Calculated properties

According to RPBE//rev-vdW-DF2, SiBr$_2$CH$_3$(ads) → SiBrCH$_3$(ads) + Br(ads) on hexagonal MoSi$_2$(10$\bar{1}$1) (Si termination) (remark: no saddle, as the path falls straight to the products) has an energy of the highest point on the proposed path relative to the adsorbed reactant of 0.35 eV.
According to DFT (r2SCAN), interstitial H (charge -1; with two electrons trapped on metals) in amorphous In-Ga-Zn oxide (In:Ga:Zn = 3:2:1) (remark: not checked against measurements; a learned potential made the glass; without the cell's charged background, about 0.2 eV higher per unit of positive charge; with the core hole its sign may differ; most sites may ionize in a larger cell; some sites aren't minima in HSE06; some sites include a lasting rearrangement of the glass; most sites are probably less stable than at charge +1) has an initial-state O 1s core-electron binding energy shift (ΔCEBE) from the same atoms in the defect-free host, averaged over non-hydroxyl O within 4 Å of the defect, mean of 32 sites sampled of -0.06 eV, a ΔBE(O 1s) (initial state, with defect minus without for the same atoms, mean over non-OH O at r ≤ 4 Å from the defect, min over 32 sites) of -0.24 eV and a defect-induced change in the average initial-state 1s binding energy of the same non-hydroxyl oxygen atoms within 4 Å of the defect (maximum across 32 sites) of 0.16 eV.
According to DFT (r2SCAN), an O atom (bonded to 2 Ga and 1 Zn; 1.85 Å from the defect) at interstitial H (charge +1; as a hydroxyl; nearest metals Zn at 2.4 Å, Zn at 2.5 Å, Ga at 2.6 Å, Zn at 2.7 Å and Ga at 3.4 Å) in gallium zinc oxide (amorphous, 1 Ga per 2 Zn) (remark: such values missed their lab check; a learned potential made the glass; includes a lasting rearrangement of the glass) has a nuclear quadrupole coupling constant C_Q of ¹⁷O of 5.00 MHz and an electric-field-gradient (EFG) asymmetry η of 0.45.
At the r2SCAN molecular dynamics level, the recoil ejection of SiF from the surface of β-Si$_3$N$_4$(0001) with 6.0 F per nm² and 6.0 NH per nm² (kick 50° from the outward normal at a random open azimuth to the group SiF as a whole, which has 3 Si-N bonds to the surface and whose Si lies 1.28 Å below the highest atom, 1.50 nm² cell at 0 K, one trajectory after a recoil of 27.73 eV) shows a restoring force on SiF at 7.63 fs of 4.53 eV/Å, a restoring force on SiF at 16.32 fs of 3.76 eV/Å, a restoring force on SiF at 26.3 fs of 3.80 eV/Å, a restoring force on SiF at 38.73 fs of 3.49 eV/Å, a restoring force on SiF at 53.32 fs of 1.39 eV/Å and a restoring force on SiF at 70.2 fs of 0.95 eV/Å.